the gas-phase dissociation HfMeF → HfMe + F was studied in CCSD(T)//ωB97X-D3(BJ) (remark: not checked against measurements; the spin-orbit correction may lower a closed shell slightly too much), where its bond strength (BDE, 0 K) equals 6.90 eV.
Within ωB97M-V//ωB97X-D3(BJ), the gas-phase dissociative ionization e⁻ + AlMe2(SiH3) → AlMe(SiH3)⁺ + CH3 + 2 e⁻ (remark: not checked against measurements) is found to have a thermodynamic threshold (T = 0 K) of 9.59 eV.
A gain peak (mostly the O-H stretch of hydrogen-bonded OH bonded to two Hf; the lower in wavenumber of 2 such) in the infrared difference spectrum (after less before, reacting groups only, field normal to the surface, 20 cm-1 line width) of the step O-H* + Hf(OMe)4 → O-Hf(OMe)3* + MeOH on (-111) facet of monoclinic HfO2 hydroxylated to 2.3 terminal and 2.3 bridging OH sites per nm² (computational cell 1.3 nm² in area) was studied in r2SCAN+rVV10 (remark: such values missed their lab check in r2SCAN+rVV10; the product may have lower forms), where its wave number (harmonic) equals 3258 cm^-1.
CH3CH2OH* → CH3CHOH* + H* on Mo(110) was studied in harmonic transition-state theory on RPBE//rev-vdW-DF2, where its log10 of the rate constant of the forward reaction in s⁻¹ at 200 °C equals 5.8, its log10 of the rate constant of the forward reaction in s⁻¹ at 300 °C equals 7.0, its log10 of the rate constant of the forward reaction in s⁻¹ at 400 °C equals 7.8, its log10 of the backward rate constant in site⁻¹ s⁻¹ at 300 °C and unit coverages equals 4.3 and its common logarithm of the reaction probability per molecule striking the surface from the gas at 300 °C equals -8.9.